Calculated properties

With r2SCAN, we obtain for monoclinic Ca2 In3 O8 Sc1 (Cm, #8) a formation energy from the elements of -2.60 eV per atom.
With PBEsol, we obtain for orthorhombic Si1 Zn1 Zr2 (Amm2, #38) (remark: without LO-TO splitting) a highest-frequency Γ mode without LO–TO splitting of 363 1/cm.
Calculations on orthorhombic B1 Co1 Ni2 (Cmcm, #63) with MACE-MPA-0 (machine-learned potential) yield a V/N of 9.3 Å3/atom.
With r2SCAN, we obtain for Ta5V3Mo4Os4 (P-43m) a DOS within ~0.4 eV of E_F of 0.383 states/eV per atom and a Ta₂MoOs–V₂MoOs mixing energy (Fm-3m endmembers as reference) of 43.41 meV atom⁻¹.
Calculations on tetragonal Al5 Co3 Ni2 (P4/mmm, #123) with r2SCAN yield a V/N of 11.5 Å3/atom.
With PBEsol, we obtain for a (10-10)-cut slab of Ni2 Si1 Zr1 (thickness ≈ 10 Å, indices referred to the ordered cell, Pt substituted for the outermost Ni) a DOS within ~0.2 eV of E_F of 0.681 states/eV per atom.
Calculations on Ta2NbSi2 (P4/mbm) with PBEsol yield an isotropic aggregate V_S of 3.324 km s⁻¹ and a Debye temperature derived from elastic moduli of 441.2 K.
Calculations on substitutional Sr on the Ba site (Sr_Ba) in orthorhombic Al2 Ba1 Mg5 (Immm, #71) (Sr doping level: 12.5%) with r²SCAN+SOC yield a DOS within ~0.4 eV of E_F of 0.390 states/eV per atom.
With r2SCAN, we obtain for a neutral La vacancy defect (Vac_La) in tetragonal C1 Co1 La1 (P4₂/mmc, #131) (supercell of 24 atoms) (remark: doubtful) a DOS within ~0.4 eV of E_F of 0.644 states/eV per atom.
Calculations on substitutional Sn on the Sb site (Sn_Sb) in rhombohedral Sb2 Sc1 Y1 (R-3m, #166) (site fraction 1/14) with SCAN+rVV10 (remark: doubtful: it includes the strain energy of another functional's geometry) yield a substitution energy E_sub of 1.16 eV.
With r2SCAN, we obtain for substitutional Sb on the Po site (Sb_Po) (site 2 of 2) in hexagonal Cs3 Po1 Se1 (P-6, #174) (site fraction 1/6) (remark: doubtful: the run may have ended in a false, metastable or unconverged electronic or spin state) a substitution energy E_sub of 2.38 eV.
With HSE06, we obtain for substitutional Ga on the Zn site (Ga_Zn) (next to 2 Cu and 10 Zn) in tetragonal Cu1 Zn8 (I4/mmm, #139) (site fraction 1/24) a DOS within ~0.4 eV of E_F of 0.281 states/eV per atom.
Calculations on the (0001) surface of Ti3W4 (R-3m) (19.0 Å film) with HSE06 yield a DOS within ~0.2 eV of E_F of 0.460 states/eV per atom.
With HSE06, we obtain for the (100) surface of PdPtGe (I-4m2) (9.9 Å film) a calculated E_gap of 0.00 eV.
With r²SCAN+D3(BJ)-ATM, we obtain for triclinic Cu4 Pt5 (P1, #1) a DOS within ~0.4 eV of E_F of 0.764 states/eV per atom.
Calculations on trirutile NiTa₂O₆ with r2SCAN yield a formation energy from the elements of -2.69 eV per atom.
Calculations on the neutral B interstitial (Bᵢ) in tetragonal Mo1 Si1 (P4/nmm, #129) (supercell of 32 atoms) with PBEsol+DMFT yield a maximum dynamically screened moment of a d shell in the paramagnetic state of 0.078 Bohr magnetons and an instantaneous d-shell moment (maximum over sites) of 1.723 Bohr magnetons.
Calculations on cubic Mo1 Ni1 O6 Sr2 (Fm-3m, #225) with r²SCAN+rVV10 yield a magnetic moment per atom of 0.20 μB per atom.
With PBEsol, we obtain for BaMg3 (P63/mmc) a V/N of 32.1 Å3/atom.
Calculations on MnFePd4Al8 (P2/m) with PBEsol yield a V/N of 14.6 Å3/atom.
With PBEsol, we obtain for a (001)-cut slab of Mo4 Ta3 (parent-cubic {100} orientation, thickness of about 11 Å, with replacement of the outermost molybdenum by niobium) a DOS within ~0.2 eV of E_F of 1.149 states/eV per atom.
Calculations on a two-dimensional (2D) nanosheet of triclinic Mo4 Se10 Ta1 (P1, #1) (layer number N = 1) with HSE06+D3(BJ) yield a vacuum work function of 5.74 eV.
With HSE06, we obtain for V5Mo (Cmmm) a calculated E_gap of 0.00 eV.
With HSE06, we obtain for a neutral Au vacancy defect (Vac_Au) in monoclinic Au1 Cr1 Se4 (P2/m, #10) (24-atom supercell, referenced to the pure elements) (remark: doubtful: it includes the strain energy of another functional's geometry) a defect formation energy of 1.79 eV.
Calculations on substitutional Sc on the Y site (Sc_Y) in rhombohedral Lu1 O3 Y1 (R-3, #148) (site fraction 1/6) with DD-r²SCANH yield a calculated largest E_g near the Fermi energy of 7.123 eV and a calculated HOMO-LUMO gap of 7.123 eV.
With HSE12, we obtain for tetragonal Au2 Cu2 Sn1 (I4mm, #107) a DOS within ~0.4 eV of E_F of 0.225 states/eV per atom.
Calculations on rhombohedral Mn1 Pt3 Sb8 (R-3, #148) with MACE-MPA-0 (machine-learned potential) (remark: not the ground state) yield a Hill shear modulus of 41.35 GPa, an aggregate Young's modulus Y (VRH) of 102.8 GPa, a stiffness matrix element C11 of 118.0 GPa, a stiffness matrix element C12 of 34.03 GPa, a stiffness matrix element C13 of 45.01 GPa and a stiffness matrix element C33 of 118.6 GPa.
With PBEsol, we obtain for a neutral Pt vacancy defect (Vac_Pt) (8-fold site) in trigonal La1 Ni1 Pt4 (P-31m, #162) (supercell of 36 atoms) a DOS within ~0.4 eV of E_F of 0.782 states/eV per atom.
Calculations on FeCoNi3Pt3 (C2/m) with EAM (force field) yield a bulk modulus B_0 of 202 GPa.
With rVV10, we obtain for a two-dimensional (2D) nanosheet of trigonal As2 Se3 (P-3m1, #164) (2 ML) a VBM depth below vacuum of 5.48 eV.
Calculations on the (100) surface of Mn2FeCo (I4/mmm) (6.9 Å film) with r2SCAN yield a magnetic moment per atom of 2.79 μB per atom.
With PBEsol, we obtain for substitutional Zn on the Ni site (Zn_Ni) (site 1 of 6) in trigonal Co5 Ni6 Pt3 (P3m1, #156) (Zn doping level: 5.56%) an a of 2.583 Å, a c-axis lattice parameter of 28.52 Å, a mean dopant–neighbour distance over the 12 closest atoms of 2.577 Å and a relative change in mean atomic volume of 0.404 %.